First-principles data

We ran HSE06 on BiCe2Rb3Te6 [C2/m, monoclinic] and found that its theoretical band gap is 2.71 eV. We ran HSE06 on CsBa2CoO4 [Cmcm] and found that its theoretical band gap is 2.93 eV. We ran r2SCAN+rVV10 shifted to the HSE06 gap on AgVO3·H2O [Pnma, orthorhombic] and found that its refractive index at 589 nm (along a) is 2.22, its refractive index at 589 nm (along b) is 2.04 and its refractive index at 589 nm (along c) is 2.07. We ran r2SCAN+rVV10 on Pu2NSCl2 [Pmc2_1, orthorhombic] and found that its formation energy is -2.05 eV/atom.